First-principles data

Task: estimate the r²SCAN+rVV10 result for CaMgP2Se6 in R3.
Answer: average electron effective mass 0.72 mₑ

Q: What does r2SCAN give for Cs2RbSiF7 in Cmmm?
A: The average electron effective mass is 0.48 mₑ.

Q: What does r2SCAN give for Eu2SiO3Cl2 in I4/m?
A: The average electron effective mass is 0.53 mₑ.

Q: What does r2SCAN give for Na3(CO3)F in R-3c?
A: The average electron effective mass is 0.60 mₑ.

Q: What does r2SCAN give for Ag2BiF5 in Pnma?
A: The average electron effective mass is 1.80 mₑ.

Task: estimate the r²SCAN+rVV10 result for Pd2Te3 in Cmcm.
Answer: average electron effective mass 0.45 mₑ

Task: estimate the r2SCAN result for Ba2NpRuO6 in Fm-3m.
Answer: average electron effective mass 2.50 mₑ

Q: What does r2SCAN give for Sr2CrPaS6 in P2_1/c?
A: The average electron effective mass is 8.70 mₑ.

Q: What does r²SCAN+rVV10 give for K3SiS3 in C2/m?
A: The average electron effective mass is 0.63 mₑ.

Task: estimate the r2SCAN result for NaTl2GdF6 in I4/m.
Answer: average electron effective mass 0.51 mₑ

Task: estimate the r²SCAN+rVV10 result for Rb2CuCl3F in Amm2.
Answer: average electron effective mass 10.00 mₑ

Task: estimate the r²SCAN+rVV10 result for AgCmTe2 in P-42_1m.
Answer: average electron effective mass 0.58 mₑ

Task: estimate the r²SCAN+U result for ZrTaVO6 in P4_2nm.
Answer: average electron effective mass 5.10 mₑ

Task: estimate the r²SCAN+rVV10 result for Cs3Sn2Br5Cl2 in I4/mmm.
Answer: average electron effective mass 0.25 mₑ

Q: What does r2SCAN give for orthorhombic CuGeO3?
A: The average electron effective mass is 3.80 mₑ.

Q: What does r2SCAN give for LaAsS in Pnma?
A: The average electron effective mass is 0.28 mₑ.